Calculated properties

With MACE-MPA-0 (machine-learned potential), we obtain for SrMgSn (Pnma) a formation energy of -0.57 eV/atom.